Computed values

compound	symmetry	system	theory	magnetization M [μ_B/atom]
(001)-oriented IrCs₂OCl₅ surface	Cmcm	8.6 Å film	DFT (LDA)	0.22
Cu₃CaSi₂Ge₂O₁₂	C2/m	-	optB86b-vdW+U+SOC	0.15